formula, symmetry, case, method, result
InSbSe3, Pnma, "Se 3d core level, reference: 2H-NbSe2, in space group 194", r²SCAN, binding energy from the valence band top 52.96 eV; binding energy shift -0.14 eV; initial state part of the shift -0.37 eV; screening part of the shift 0.23 eV
chalcopyrite silver gallium selenide, -, Se 3d5/2 core level, HSE, binding energy from the valence band top 52.92 eV